SnCu4Sb (F-43m), neutral Sn monovacancy, 24-atom cell by DFT (r2SCAN) → near-Fermi-level density of states (DOS, window half-width ≈ 0.4 eV) 0.344 states/eV per atom
In4PdSr (P2_1/m), Y dopant on a Sr site, 1 in 4 by WC → near-Fermi-level density of states (DOS, window half-width ≈ 0.4 eV) 0.378 states/eV per atom